DFT results

formula & symmetry & system & theory & remark & result \\
\hline
CH$_{3}$ adsorbed on the (10$\bar{1}$5) surface of ruthenium precovered with 1.2 dmpd per nm² & - & 1.69 nm² cell, dmpd: 2,4-dimethylpentadienyl & rev-vdW-DF2 & this method missed its lab check on clean surfaces; the clean surface's cell may differ in width & change in adsorbate binding energy from the clean surface (positive = weakened, negative = strengthened) 0.14 eV \\
zirconium disilicide (ZrSi$_{2}$) & Cmcm, no. 63 & B$_\text{i}$ migration, at rest B takes a site of Si and pushes that atom out, in the slowest direction, along [010] & r²SCAN + harmonic transition-state theory & not checked against measurements; one saddle of the network is mostly a move of host atoms, with an assumed prefactor; an unconverged hop may be higher; most of the impurity would be trapped at vacancies, so a measured diffusivity would be lower & log₁₀ D (D in m²/s) at 100 °C -22.8; log₁₀ D (D in m²/s) at 400 °C -15.4; log₁₀ D (D in m²/s) at 800 °C -12.0; activation energy for diffusion from the Arrhenius slope at 400 °C 1.23 eV; log₁₀ of the diffusivity prefactor in m²/s at 400 °C -6.2 \\
hydroxylated monoclinic HfO2(-111), with 2.3 terminal OH, 2.3 bridging OH and 2.3 H2O per nm² & - & surface Hf atom (bonded to 6 O, and to Br of the adsorbate; 1.9 Å below the adsorbate-free surface's top heavy atom) beside reacted HBr (split into Br (on Hf) and H (on O)), coverage 0.76 per nm² & PBEsol ΔSCF on r²SCAN+rVV10 geometries & its lab check passed, but had no case like this; its calibration, in a metal, may not carry over; other products may be lower; less sure for a transition metal in a compound & Hf 4f7/2 core ionization energy (relative to the vacuum level of the surface with no adsorbate, calibrated using one experimental peak) 20.66 eV \\
hydroxylated (001) surface of anatase TiO$_{2}$ with 4.7 terminal OH groups per nm² & - & surface O atom (bonded to Ti; accepting an H bond from N, accepting 2 H bonds from O; 0.2 Å below the adsorbate-free surface's top heavy atom) beside reacted SiMe3(NEt2) (turned into C7H20NSi (with H from the slab, with no bond to the surface)), coverage 0.78 per nm² & HSE06 ΔSCF on r²SCAN+rVV10 geometries & its lab check passed, but had no case like this; the real surface's full reconstruction is left out; other products may be lower & O 1s core ionization energy (relative to the vacuum level of the surface with no adsorbate, calibrated using one experimental peak) 535.28 eV; ΔE$_{B}$(O 1s) relative to the substrate line -0.47 eV \\